Computed values

Within r2SCAN+rVV10, a substrate-free HfO2 film with a thickness of 8 cation layers, cut parallel to the (111) plane of the polar Pca21 crystal (polar axis along c, 4 O per surface replaced by 2 F each, per 45 Å² cell) (remark: not checked against measurements) is found to have a vacuum level offset ΔE_vac (positive polar face minus negative polar face) of -1.93 eV and an ionisation potential shift relative to the clean slab (measured from the bulk valence band maximum, averaged over the two faces) of 1.39 eV.